DFT results

We ran optB88-vdW//r2SCAN+rVV10 on tetrakis(tert-butoxo)hafnium adsorbed on clean TiN(100) surface (slab cell with a surface area of 1.78 nm²) (remark: not checked against measurements) and found that its molecular E_ads, negative for exothermic adsorption is -3.46 eV.